formula, symmetry, theory, remark, result
Sb₄Se₃, "Pnma, No. 62", DFT-LDA, -, directionally averaged hole effective mass (harmonic mean) 0.159 m_0
Zn₃CdAs₄P₄, "P1, No. 1", DFT-LDA, -, directionally averaged hole effective mass (harmonic mean) 0.209 m_0; enthalpy of mixing ΔH_mix from the I212121 end members CdAsP and ZnAsP 6.118 meV/atom
SrLa₂SnO₆, "R3, No. 146", DFT (PBEsol), doubtful, directionally averaged hole effective mass (harmonic mean) 1.672 m_0
Ga₃AlPN₃, "Pm, No. 6", mBJ, -, directionally averaged hole effective mass (harmonic mean) 0.417 m_0